DFT results

Compound	Symmetry	Case	Method	Density of electronic states g(E) within roughly 0.4 eV on either side of the Fermi level [states/eV per atom]
SnPt3S2Se6	P3m1, No. 156	substitutional phosphorus impurity at the selenium site (site 6 of 6), 1 out of 24	r2SCAN+D3(BJ)	0.145